compound	symmetry	system	theory	remark	result
WIr2Ga	P4/mmm	on the lattice of TaIr2Ga	HSE06 hybrid DFT	-	N(E) within ~0.2 eV of EF 0.191 states/eV per atom; average Fermi velocity 9.860 10⁵ m/s
Au3Zr2	P4/nmm	-	DFT-LDA	doubtful: it includes the strain energy of another functional's geometry	E_form -0.65 eV atom⁻¹
α-BFO	-	-1.5% uniaxial strain along [0001]	TM	-	computed lowest direct bandgap 1.098 eV
ScBiS3	P21/m	on the lattice of BiInS3	DFT-LDA	-	computed band-gap energy 1.37 eV
ordered Mg0.5Cd0.25Zn0.25Te0.5Se0.5	Pmm2	-	PBEsol+U	-	electron effective mass m* 0.14 m_0
AgPt3Mo4	Cmm2	-	DFT (PBEsol)	-	N(E) within ~0.2 eV of EF 0.671 states/eV per atom; G_VRH 126.8 GPa; isotropic Young's modulus in the Voigt–Reuss–Hill (VRH) scheme 330.2 GPa; VRH Poisson's ratio 0.302; longitudinal acoustic velocity (polycrystalline average) 5.484 km s⁻¹; aggregate shear-wave velocity VS 2.922 km s⁻¹
AlGa2BP4	R3m	-2.25% biaxial strain in the (11-20) plane	r2SCAN meta-GGA	-	a-axis length 3.661 angstrom; unit cell dimension c 35.82 angstrom; crystal density 3.543 g/cm³; ⟨dNN⟩ 2.178 angstrom; minimum distance from Ga to its nearest neighbors 2.277 angstrom; longest Ga bond length in the first coordination shell 2.310 angstrom
ZnMg2Si	Amm2	-	DFT (PBEsol)	without LO-TO splitting	highest-frequency Γ mode without LO–TO splitting 325 cm⁻¹